At the SCAN level, a neutral aluminum-on-cobalt antisite defect (AlCo) in tetragonal CoAl5 in No. 140 (supercell of 24 atoms, under cobalt-rich conditions) (remark: doubtful: it includes the strain energy of another functional's geometry) shows a defect formation energy of 3.32 eV. At the DFT-HSE06 level, the neutral oxygen interstitial (O_{i}) in hexagonal CrN2 (chromium dinitride) in No. 194 (supercell of 54 atoms, under nitrogen-rich conditions) (remark: doubtful: it includes the strain energy of another functional's geometry) shows a defect formation energy of 5.37 eV.